First-principles data

baddeleyite-type hafnia, P-on-O substitution (PO), Wyckoff position 4e, coordinated by 3 Hf and 1 O at an average distance of 2.19 Å / DD-RSH-CAM / nearest-neighbour P–O distance, charge state +7 1.51 Å / P displacement from the ideal lattice site, charge state +7 2.49 Å